DFT results

ScTaInC in P3m1, P3m1 order with 17% unlike pairs by SCAN (remark: doubtful: it includes the strain energy of another functional's geometry) => configurational energy relative to the ordered P6̄m2 structure containing 33% unlike pairs 40.44 meV per atom
Pt₆Si₂Ge in P6̄ by DFT (PBEsol) => density of states within about 0.2 eV of the Fermi energy 0.204 states/eV per atom